Simulation summary

Within r2SCAN+rVV10, the band of the antisymmetric N-C stretch of CH3 bonded to N (the highest in wavenumber of 3 such; one mode per cell) at the reacting site after the step Hf-O-H* + SiH(NMe2)3 → Hf-O-SiH(NMe2)2* + HNMe2 (earlier: HfCl4 binds at O-H and loses Cl as HCl, then H2O replaces the grafted group's Cl with OH, releasing HCl (three times)) on α-cristobalite SiO2(101) with 4.9 single silanols per nm² (1.6 nm² cell) (remark: the product may have lower forms) is found to have a mean length of the bonds involved in the stretch of 1.451 Å and a k_∥ (Cartesian, interatomic, along the bond) of 21.2 eV/Å².

Within rev-vdW-DF2, the band of the antisymmetric C-H stretch of CH3 bonded to Si (2 modes per cell) at the reacting site after the step SiH3CH3(g) → SiH2CH3* + H* (at the two atoms of one dimer (bare Si and bare Si)) on clean Si₀.₂₅Ge₀.₇₅(001)-2×1 (2.5 nm² supercell) (remark: the product may have lower forms) is found to have a mean length of the bonds involved in the stretch of 1.102 Å.

The band of the O-H stretch of hydrogen-bonded OH bonded to two Hf (the lower in wavenumber of 2 such; one mode per cell) at the reacting site after the step O-H* + MoO2Cl2 → O-MoO2Cl* + HCl on hydroxylated (001) face of monoclinic-phase HfO₂ with bridge-bonded OH at an areal density of 7.6 nm⁻² (1.1 nm² supercell) was studied in rev-vdW-DF2 (remark: the product may have lower forms), where its mean length of the bonds involved in the stretch equals 1.019 Å.

The band of the Si-H stretch of SiH bonded to Ge and two Si (one mode per cell) beside the reacting site before the step GeH4(g) → GeH3* + H* (at two bonded surface atoms (bare Ge and bare Ge)) on otherwise H-passivated (110) surface of Si (1.3 nm² supercell) was studied in PBEsol, where its mean length of the bonds involved in the stretch equals 1.513 Å.

Within r2SCAN+rVV10, the band of the Hf-O stretch of O bonded to Hf and Zr (one mode per cell) at the reacting site after the step O-HfCl3* + H2O → O-HfCl2(OH)* + HCl (earlier: HfCl4 binds at O-H and loses Cl as HCl) on hydroxylated (1̄11) face of monoclinic-phase ZrO₂ with bridge-bonded OH at an areal density of 4.5 nm⁻² (1.3 nm² supercell) (remark: the product may have lower forms) is found to have a mean length of the bonds involved in the stretch of 1.917 Å, a k_∥ (Cartesian, interatomic, along the bond) of 19.9 eV/Å² and a relative contribution of the named vibration to the band of 60 %.

The band of the Al-N stretch of NH2 bonded to Al (2 modes per cell) at the reacting site after the step N-H* + Hf(NMe2)4 → N-Hf(NMe2)3* + HNMe2 on AlN(10-10), with one NH2 on each top Al and one H on each top N (0.9 nm² cell) was studied in r2SCAN+rVV10 (remark: the product may have lower forms), where its mean length of the bonds involved in the stretch equals 1.826 Å.

The band of the antisymmetric C-H stretch of CH2 bonded to C and three Ru (one mode per cell) at the reacting site after the step ZnEt2 → ZnEt* + Et* on Ru(0001) with no preadsorbed species (1.0 nm² supercell) was studied in r2SCAN+rVV10 (remark: the product may have lower forms), where its mean length of the bonds involved in the stretch equals 1.154 Å and its k_∥ (Cartesian, interatomic, along the bond) equals 17.0 eV/Å².

The band of the Ge-H stretch of GeH bonded to three Ge (one mode per cell) at the reacting site after the step AsH3(g) → AsH2* + H* (at the two atoms of one dimer (bare Ge and bare Ge)) on germanium (001) (clean, 2x1 reconstruction) (2.6 nm² supercell) was studied in PBEsol (remark: the product may have lower forms), where its mean length of the bonds involved in the stretch equals 1.551 Å.

The band of the C-O stretch of O bonded to C and two Mo (the lower in wavenumber of 2 such; one mode per cell) at the reacting site after the step W(CO)6 → W(CO)5* + CO* on Mo(110) with no preadsorbed species (1.1 nm² supercell) was studied in PBEsol (remark: the product may have lower forms), where its mean length of the bonds involved in the stretch equals 1.358 Å.

The band of the symmetric C-H stretch of CH3 bonded to N (2 modes per cell) at the reacting site after the step SiMe2(NMe2)2 → SiMe2(NMe2)* + NMe2* on Al₂O₃(0001) (α phase, bare surface) (1.4 nm² supercell) was studied in r2SCAN+rVV10 (remark: other bonds also changed, which the equation doesn't show; the product may have lower forms), where its mean length of the bonds involved in the stretch equals 1.094 Å and its k_∥ (Cartesian, interatomic, along the bond) equals 29.7 eV/Å².

Within r2SCAN+rVV10, the band of the Si-O stretch of O bonded to Ga and Si (mixed with the scissor of SiH2 bonded to two O; one mode per cell) at the reacting site after the step O-SiH3* + H2O → O-SiH2(OH)* + H2 (earlier: SiH3(NiPr2) binds at O-H and loses NiPr2 as HNiPr2) on a-InGaZnO₄ terminated by OH at an areal density of 6.9 nm⁻² (1.2 nm² supercell) (remark: one small patch, and a learned potential made the glass; the product may have lower forms) is found to have a mean length of the bonds involved in the stretch of 1.618 Å, a k_∥ (Cartesian, interatomic, along the bond) of 28.3 eV/Å² and a relative contribution of the named vibration to the band of 50 %.

Within PBEsol, the band of the C-C stretch of CH bonded to two C and Ru (mixed with the skeletal bend at CH bonded to two C and Ru; C-C stretch of CH2 bonded to two C; the lower in wavenumber of 2 such; one mode per cell) at the reacting site after the step Ru(chd)(CO)3 → Ru(chd)(CO)2* + CO (chd = 1,3-cyclohexadiene) on β-Si3N4(0001) with 6.0 NH2 and 6.0 NH per nm² (1.5 nm² cell) (remark: the product may have lower forms) is found to have a mean length of the bonds involved in the stretch of 1.431 Å.

The band of the O-H stretch of weakly hydrogen-bonded OH bonded to Si (3 modes per cell) at the reacting site after the step O-H* + HfCl4 → O-HfCl3* + HCl on (0001)-oriented SiC (4H polytype) with one OH bonded to each uppermost silicon atom (1.0 nm² supercell) was studied in rev-vdW-DF2 (remark: an idealized termination; the product may have lower forms), where its mean length of the bonds involved in the stretch equals 0.980 Å.

The band of the antisymmetric N-C stretch of CH3 bonded to N (mixed with the rock of CH3 bonded to N; the 3rd highest in wavenumber of 3 such; 3 modes per cell) at the reacting site after the step Ti(NMe2)4 → Ti(NMe2)3* + NMe2* on Ir(111) with no preadsorbed species (1.0 nm² supercell) was studied in rev-vdW-DF2 (remark: the product may have lower forms), where its mean length of the bonds involved in the stretch equals 1.471 Å.

The band of the S-H stretch of weakly hydrogen-bonded SH bonded to Zn (one mode per cell) on zinc-blende ZnS(110), with one H2S for each top Zn, a third of them split into SH and H (1.2 nm² cell) was studied in rev-vdW-DF2, where its mean length of the bonds involved in the stretch equals 1.364 Å.

The band of the symmetric Si-C stretch of CH3 bonded to Si (one mode per cell) at the reacting site after the step SiMe3(NMe2) → SiMe3* + NMe2* on bare hexagonal La2O3(0001) (1.2 nm² cell) was studied in r2SCAN+rVV10 (remark: the product may have lower forms), where its mean length of the bonds involved in the stretch equals 1.872 Å and its k_∥ (Cartesian, interatomic, along the bond) equals 14.2 eV/Å².